First-principles data

SevenNet-0 (machine-learned potential) predicts that zinc metasilicate (ZnSiO₃) in R32, #155 has a lowest optical phonon at the zone centre (negative if imaginary) of 73.16 cm⁻¹. LDA predicts that Na₂Cd₃Te₄ (sodium cadmium telluride) in P4̄3m, #215 has a lowest optical phonon at the zone centre (negative if imaginary) of 37.99 cm⁻¹. PET-OMat-S (machine-learned potential) gives Na₂PbNP in P4/mmm, #123 a lowest optical phonon at the zone centre (negative if imaginary) of -110.2 cm⁻¹. LDA gives the Ga-Al-Bi compound GaAlBi₂ in P4̄m2, #115 (+2% strain applied along the [001] axis) a lowest optical phonon at the zone centre (negative if imaginary) of 37.29 cm⁻¹. MACE-MPA-0 (machine-learned potential) gives Mg₃CuO₄ (magnesium copper oxide) in C2/m, #12 a lowest optical phonon at the zone centre (negative if imaginary) of 134.8 cm⁻¹. PW91 predicts that ScAlN₂ (scandium aluminum nitride) in P4/mmm, #123 has a lowest optical phonon at the zone centre (negative if imaginary) of 137.6 cm⁻¹. MACE-MPA-0 (machine-learned potential) predicts that LiLaSn2O6 in P4/mmm has a lowest optical phonon at the zone centre (negative if imaginary) of -266.8 cm⁻¹. PBE gives zinc-blende AlP in F-43m (+2.25% shear strain between [110] and [001]) a lowest optical phonon at the zone centre (negative if imaginary) of 430.1 cm⁻¹.